First-principles data

When oxygen vacancy near the a-HfO2/a-InGaZnO4 interface (z = 5.6 Å into a-HfO2 (z = 0 at interface 2), bonding neighbors: 3 Hf) is calculated with DFT-HSE06 (remark: one site in one model; the defect moves or rebonds away from this site), the M_tot (spin) for charge state +2 is 0.00 Bohr magnetons and the shortest Hf–Hf internuclear distance across the vacancy with defect charge q = +2 is 3.44 Å.
When a free-standing rutile (P42/mnm) TiO2(101) slab with 7 cation layers (adsorbate-free) is calculated with r²SCAN+rVV10 (remark: not checked against measurements), the effective coordination number (ECN) in cation layer 1 from the surface, top and bottom averaged is 4.3, the effective coordination number (ECN) in cation layer 2 from the surface, top and bottom averaged is 5.8, the effective coordination number (ECN) in cation layer 3 from the surface, top and bottom averaged is 5.9 and the effective coordination number (ECN) in cation layer 4 from the surface, top and bottom averaged is 6.0.
When the dissociation of adsorbed HCHO into adsorbed HCO and H on the Al/Ni-terminated NiAl(110) surface is calculated with optB88-vdW//rev-vdW-DF2 (remark: not checked against measurements), the Δ_rE for separately adsorbed species is 0.34 eV.
We ran LC-ωPBE-D3(BJ)/SMD//B3LYP-D4 on aqueous-phase acidic hydrolysis of the silicon–nitrogen bond by H3O⁺ in silicon nitride modeled as the Si(OH)3-NH2 cluster (no further explicit waters, etchant at 1 mol/L, associative path) (remark: this method missed its lab check; with so few waters the separated reactants lie too high, so the etchant seems too reactive; ωB97M-V's Si-N barriers are far below those from measured etch rates) and found that its activation free energy at 25 °C (largest rise from the reactants or any earlier minimum) is 76.9 kJ mol⁻¹ and its log10 of the per-bond transition state theory rate in s⁻¹ at 25 °C in 1 M etchant is -0.7.
When a chlorine interstitial defect in copper dialuminide (CuAl2) (I4/mcm) (ground-state configuration, Cl adjacent to 4 Al) is calculated with DFT-r2SCAN (remark: rough, from a coarse k-mesh), the V_rel is 28.3 Å3.
We ran DFT-r2SCAN on vacancy-mediated gold diffusion in nickel monosilicide (NiSi) (Pnma) (Si-site species + V_Si pair, cell setting with b < a < c) and found that its net Bader charge of the Au atom in the transition state is -0.61 e, its Au magnetic moment at the saddle point is 0.0 Bohr magnetons, its defect relaxation volume in the saddle-point configuration is 4.4 Å3, its shortest Au–Si separation in the transition-state geometry is 2.43 Å and its shortest Au–Ni separation in the transition-state geometry is 2.50 Å.
We ran RPBE//r²SCAN+rVV10 on the etch step (*O)SiF3 + H2O(g) → *OH + SiF3(OH)(g) (H2O breaking the last Si-O back bond; once the site has reacted with 2 HF) on amorphous SiO2 with 4.1 OH per nm² (at a site where one Si atom starts bonded to F at 1.57, F at 1.57, F at 1.57, O at 1.59 Å, 1.45 nm² cell) (remark: not checked against measurements; one patch of a glass that a learned potential made; one site of one small amorphous model; the surface is metastable, as it has a lower form) and found that its pre-reaction adsorption energy, negative for a bound state is -0.47 eV, its reaction energy ΔE = E(separated products) − E(separated reactants) is -0.02 eV, its reaction energy from the separated reactants to the separated products, at the best site found is 0.10 eV, its E(adsorbed products) − E(separated reactants) is -0.13 eV and its desorption energy of the gaseous reaction product is 0.11 eV.
When a Ga atom (neighbours O at 1.85, 1.87, 1.95 and 1.96 Å; H at 2.00 Å; nearest metal Ga at 3.12 Å; 1.83 Å from the defect) at an O vacancy holding one H (charge 0; as H on metal; the missing O was bonded to 3 Ga; nearest metals Ga at 1.8 Å, Ga at 2.0 Å, Ga at 2.6 Å, Ga at 2.7 Å and Ga at 3.0 Å) in glassy Ga2O3 is calculated with HSE06 on r²SCAN geometries (remark: not checked against measurements; a learned potential made the glass; it may ionize in a larger cell; this method's Ga and In couplings were 30 to 70% too small in two measured radicals; the isotropic part lacks core polarization; this form is never the stable one in HSE06), the A_iso(⁶⁹Ga) is 285 MHz, the gallium-69 principal hyperfine value of least magnitude is 279 MHz, the ⁶⁹Ga hyperfine tensor eigenvalue of second-largest magnitude is 279 MHz and the principal ⁶⁹Ga HFCC (largest in magnitude) is 297 MHz.
We ran HISS on Cl on O's site in amorphous In-Zn oxide (In:Zn = 1:1) (at an O site originally bonded to Zn at 1.95 Å, In at 2.05 Å, In at 2.11 Å, Fermi level at the conduction band minimum, against ½Cl2 and ½O2) (remark: a learned potential made the glass; not checked against measurements; one site in one model; includes a lasting rearrangement of the glass) and found that its defect formation energy, q = +1 is 1.60 eV and its defect formation energy, q = -1 is 3.46 eV.
When SrTiO3 (perovskite, 8 f.u. cell, 1 La in place of Sr, 1 Sc in place of Ti) (one SQS supercell, lattice and ions fully relaxed) is calculated with r²SCAN+rVV10 (remark: not checked against measurements), the total energy relative to the perovskite end members (0.875 SrTiO3 + 0.125 LaScO3) is 25.8 meV per formula unit.
We ran rev-vdW-DF2 on the reaction Ru(C2H5)Cp(CO)2* + O* → Ru(cyclo[CCHCHCHCH])(C2H5)(CO)2* + OH* on Ru(10-11) and found that its C-H separation at the saddle point for the dissociating bond is 1.42 Å, its H–O distance in the transition state, forming bond is 1.32 Å, its magnitude of the TS imaginary frequency with the slab atoms held fixed is 1563 1/cm, its net charge on the adsorbate at the saddle point (Bader partitioning) is -2.05 e and its zero-point energy contribution to the forward activation barrier is -0.22 eV.
When SiOH* dissociation to OH* + Si* at the (110) surface of tungsten is calculated with r²SCAN+rVV10//rev-vdW-DF2 (remark: the same calculation in rev-vdW-DF2 missed its lab check), the transition-state energy relative to the adsorbed reactant is 0.96 eV.